First-principles data

YZr2Au4Zn in R-3m / MACE-MPA-0 (machine-learned potential) / G_VRH: 31.13 GPa / Hill Young's modulus EH: 80.75 GPa / elastic stiffness coefficient c11: 164.0 GPa / elastic stiffness coefficient c12: 83.77 GPa / elastic stiffness coefficient c13: 35.92 GPa / elastic stiffness coefficient c33: 60.13 GPa